Q: What does PBEsol give for Te_Cu at the fcc Cu Σ9 (221)[1-10] symmetric tilt grain boundary (GB area per Te atom 0.39 nm², pulled perpendicular to the GB at 0 K with Poisson contraction suppressed, GBs spaced 12 Å apart in a 80-site bicrystal of minimum transverse size 5.1 Å) (remark: not checked against measurements; the boundary with Te gave way in part first, so it may depend much on the loading steps)?
A: The change in the ideal tensile strength from the clean boundary's is -33.6 %.